Computed values

compound  symmetry  system  method  remark  ab-plane electron-phonon resistivity at 300 K [micro-ohm cm]  c-axis resistivity due to electron-phonon scattering at 300 K [micro-ohm cm]  λe-ph  average distance an electron travels between collisions at 300 K [nm]  measured
V2CGe  R3m  -  r2SCAN  -  23.05  41.73  0.414  5.625  V2CGe (P63/mmc): resistivity = 36 μΩ cm (300 K)
WMo2  P4/mmm  in the TaMo2 lattice  r2SCAN  -  7.401  7.674  0.388  11.85  -
Hf2CS  R3m  -  r2SCAN  doubtful  29.81  62.45  0.104  26.21  -
MgSi2  R-3m  -  r2SCAN  -  43.88  21.37  0.614  6.213  -
TiRuNi2  P4/mmm  -  r2SCAN  -  31.24  19.51  0.435  3.720  -
Pd3Au  I4/mmm  -  r2SCAN  -  10.77  15.84  0.297  11.97  -
V4GaC2As  P-6m2  -  r2SCAN  -  24.69  109.6  0.438  4.747  -
Hf4InB2P  P-6m2  in the Nb4InB2P lattice  r2SCAN  -  25.46  281.1  0.520  4.823  -
SrCuRuGe2  I-4m2  -  r2SCAN  -  33.17  62.50  0.505  3.915  -
Ru5Pt  P-6m2  -  r2SCAN  -  9.513  16.14  0.486  5.788  -
BaLaZn2Ge2  P-3m1  on the lattice of BaLaZn2Si2  r2SCAN  -  75.80  417.5  0.442  2.897  -
TiReSi  P-62m  -  PBEsol  -  89.65  28.62  0.230  7.200  -